Simulation summary

| compound | space group | case | functional | result |
|---|---|---|---|---|
| Al₄AsPSe₃ | P-6m2, No. 187 | - | PBE | mean density of states in a window of roughly ±0.2 eV centred on EF 0.171 states/eV per atom |
| Mg₂Sn₂STe₃ | Pmmm, No. 47 | +4.5% biaxial strain in the (001) plane | PBEsol | lattice constant a 4.375 Å; b lattice parameter 6.353 Å; lattice parameter c 8.164 Å; crystallographic density Dx 5.129 g/cm³; average nearest-neighbor distance ⟨dNN⟩ 2.955 Å; minimum distance from S to its nearest neighbors 2.865 Å |
| NbMo₂S₃Se₃ | P3m1, No. 156 | - | LAK | mean density of states in a window of roughly ±0.2 eV centred on EF 0.269 states/eV per atom |
| K₂TlScBr₆ | Fm-3m, No. 225 | at 8 GPa | PET-OMat-S (machine-learned potential) | cell volume per atom 30.4 Å³/atom |